When Cl substituting for O (next to 2 Ca and 3 Ti) in CaTi2O4 (Cmcm) (1 in 24) is calculated with r2SCAN+rVV10, the substitution energy is 4.83 eV.

When In$_{6}$PtSr$_{2}$ (P$\bar{3}$m1) is calculated with PBEsol, the cell volume per atom is 25.4 A^3/atom.